Hf3Pd2Al3 [P-62m] by r2SCAN meta-GGA -> volume per atom 18.3 Å³ per atom
Fe₃Co₂Pd [No. 123] by PET-OMat-S (machine-learned potential) -> volume per atom 12.3 Å³ per atom
SnMoO₄ [No. 109] by PET-OMat-S (machine-learned potential) (remark: not the ground state) -> volume per atom 12.3 Å³ per atom
Cu₈SiGe [No. 83] by WC -> volume per atom 11.8 Å³ per atom
ZrPd₆Sb [No. 123] by PET-MAD-S 1.6 (machine-learned potential) -> volume per atom 16.3 Å³ per atom
Hg6SeSTe4 [Cm] by HSE06 hybrid DFT -> volume per atom 32.7 Å³ per atom
SrAg₂GaGe [No. 107] by DFT (PBEsol) -> volume per atom 20.9 Å³ per atom
TaIrCu₄ [No. 216] by DFT (PBEsol) -> volume per atom 12.4 Å³ per atom
Nb₂VW₉ [No. 71] by r2SCAN meta-GGA -> volume per atom 16.0 Å³ per atom
SrCu₂Sn [No. 194] by DFT (PBEsol) -> volume per atom 22.2 Å³ per atom
RbMgAuTe₂ [No. 67] by HSE06 hybrid DFT -> volume per atom 35.2 Å³ per atom
Mo₃As₂P [No. 155] by r2SCAN meta-GGA -> volume per atom 15.6 Å³ per atom
TiVC [No. 119] by MACE-MPA-0 (machine-learned potential) -> volume per atom 12.1 Å³ per atom
TaNb6 [I4/mmm] by r2SCAN meta-GGA -> volume per atom 18.0 Å³ per atom
MgZn₂Al₃Sb₃Te₃ [No. 8] by PET-OMat-S+D3(BJ) (machine-learned potential) -> volume per atom 29.4 Å³ per atom
CuZnP2O7 [C2/c] by MACE-MPA-0 (machine-learned potential) -> volume per atom 11.5 Å³ per atom